Calculated properties

HSE06 gives Si_{i} in bixbyite In2O3 (remark: this charge state isn't settled) a distance from the Si atom to its nearest neighbour, O (charge +4) of 1.61 Å. DD-RSH-CAM gives Si_{O} in tetragonal BaTiO3 in P4mm, tetragonal (at the 1b Wyckoff position with 2 Ti nearest neighbours, average distance 2.05 Å) (remark: the perfect host is probably unstable at 0 K; this charge state isn't settled) a distance from the Si atom to its nearest neighbour, O (charge +4) of 1.62 Å, a displacement of the Si atom from the lattice site (charge +4) of 1.48 Å, a distance from the Si atom to its nearest neighbour, O (charge +2) of 1.68 Å, a displacement of the Si atom from the lattice site (charge +2) of 1.24 Å, a distance from the Si atom to its nearest neighbour, O (charge +1) of 1.69 Å and a displacement of the Si atom from the lattice site (charge +1) of 1.13 Å. DD-RSH-CAM predicts that interstitial Si in HfO2 in Pca21 has a distance from the Si atom to its nearest neighbour, O (charge +4) of 1.75 Å, a distance from the Si atom to its nearest neighbour, O (charge +2) of 1.65 Å, a distance from the Si atom to its nearest neighbour, O (charge 0) of 1.69 Å and a distance from the Si atom to its nearest neighbour, O (charge -2) of 1.75 Å. DD-RSH-CAM gives Si_{O} in monoclinic Ga2O3 (4i Wyckoff site, 3 Ga neighbours, mean distance 1.87 Å) a distance from the Si atom to its nearest neighbour, O (charge +4) of 1.64 Å, a displacement of the Si atom from the lattice site (charge +4) of 2.48 Å, a distance from the Si atom to its nearest neighbour, O (charge +2) of 1.68 Å, a displacement of the Si atom from the lattice site (charge +2) of 1.78 Å, a distance from the Si atom to its nearest neighbour, O (charge 0) of 1.77 Å and a displacement of the Si atom from the lattice site (charge 0) of 0.66 Å. r2SCAN predicts that Si_{Zr} in monoclinic ZrO2 in P2_1/c, monoclinic has a distance from the Si atom to its nearest neighbour, O (charge 0) of 1.65 Å, a displacement of the Si atom from the lattice site (charge 0) of 0.54 Å, a distance from the Si atom to its nearest neighbour, O (charge -1) of 1.68 Å, a displacement of the Si atom from the lattice site (charge -1) of 0.59 Å, a distance from the Si atom to its nearest neighbour, O (charge -2) of 1.76 Å and a displacement of the Si atom from the lattice site (charge -2) of 0.49 Å.